r2SCAN meta-GGA predicts that As1 La3 O3 in C2/m has a dimensionless Fröhlich coupling strength for electrons of 2.15, a polaron binding energy E_pol (electron) of 93 meV, a dimensionless Fröhlich hole–phonon coupling constant of 2.04, a polaron binding energy E_p (holes) of 90 meV, a m* (hole polaron) of 1.1 mₑ and a mean longitudinal optical phonon energy of 42 meV.
r2SCAN+rVV10 and r2SCAN predicts that Mg3Si4O10(OH)2 in P-1 has a dimensionless Fröhlich coupling strength for electrons of 1.81, a polaron binding energy E_pol (electron) of 176 meV, a polaron mass for electrons of 0.70 mₑ and a mean longitudinal optical phonon energy of 95 meV.
r2SCAN meta-GGA gives B2 F1 La1 O4 in Pbca a dimensionless Fröhlich coupling strength for electrons of 17.9, a dimensionless Fröhlich hole–phonon coupling constant of 7.23 and a mean longitudinal optical phonon energy of 56 meV.
r2SCAN meta-GGA gives BaSrV4N8 in P-31m a dimensionless Fröhlich coupling strength for electrons of 3.62, a dimensionless Fröhlich hole–phonon coupling constant of 1.85, a polaron binding energy E_p (holes) of 124 meV and a mean longitudinal optical phonon energy of 67 meV.
r2SCAN meta-GGA gives CaP4 in P21/c a dimensionless Fröhlich coupling strength for electrons of 0.796, a polaron binding energy E_pol (electron) of 19 meV, a polaron mass for electrons of 0.85 mₑ, a dimensionless Fröhlich hole–phonon coupling constant of 0.690, a polaron binding energy E_p (holes) of 17 meV and a m* (hole polaron) of 0.67 mₑ.
r2SCAN meta-GGA predicts that Li1 O6 Sb1 Sr3 in R3̄c has a dimensionless Fröhlich coupling strength for electrons of 2.26, a polaron binding energy E_pol (electron) of 136 meV, a polaron mass for electrons of 0.66 mₑ, a dimensionless Fröhlich hole–phonon coupling constant of 5.42, a polaron binding energy E_p (holes) of 341 meV and a mean longitudinal optical phonon energy of 58 meV.
r2SCAN meta-GGA predicts that As1 Ru1 Sb1 in Pmn2₁ has a dimensionless Fröhlich coupling strength for electrons of 0.332, a polaron binding energy E_pol (electron) of 10 meV, a polaron mass for electrons of 0.79 mₑ and a mean longitudinal optical phonon energy of 31 meV.
r2SCAN meta-GGA gives O4 Sb1 Sc1 in Cmmm a dimensionless Fröhlich coupling strength for electrons of 1.38, a polaron binding energy E_pol (electron) of 112 meV, a polaron mass for electrons of 0.48 mₑ, a dimensionless Fröhlich hole–phonon coupling constant of 2.93, a polaron binding energy E_p (holes) of 245 meV and a m* (hole polaron) of 3.2 mₑ.
r2SCAN+rVV10 and r2SCAN predicts that K2 Pt1 Se2 in Immm has a dimensionless Fröhlich coupling strength for electrons of 1.61, a polaron binding energy E_pol (electron) of 32 meV, a polaron mass for electrons of 0.75 mₑ, a dimensionless Fröhlich hole–phonon coupling constant of 2.76, a polaron binding energy E_p (holes) of 55 meV and a m* (hole polaron) of 3.2 mₑ.
r2SCAN meta-GGA gives Al1 In1 S4 Zn1 in I4̄ a dimensionless Fröhlich coupling strength for electrons of 0.763, a polaron binding energy E_pol (electron) of 29 meV, a polaron mass for electrons of 0.30 mₑ and a mean longitudinal optical phonon energy of 38 meV.
r2SCAN+rVV10 and r2SCAN gives Ca1 Se1 Sr1 Te1 in R3m a dimensionless Fröhlich coupling strength for electrons of 1.38, a polaron binding energy E_pol (electron) of 37 meV, a polaron mass for electrons of 0.50 mₑ, a dimensionless Fröhlich hole–phonon coupling constant of 1.60, a polaron binding energy E_p (holes) of 43 meV and a m* (hole polaron) of 0.81 mₑ.
r2SCAN meta-GGA predicts that F4 Sr1 Zn1 in Cmc2₁ has a dimensionless Fröhlich coupling strength for electrons of 4.79, a polaron binding energy E_pol (electron) of 208 meV, a polaron mass for electrons of 1.9 mₑ, a dimensionless Fröhlich hole–phonon coupling constant of 16.7 and a mean longitudinal optical phonon energy of 40 meV.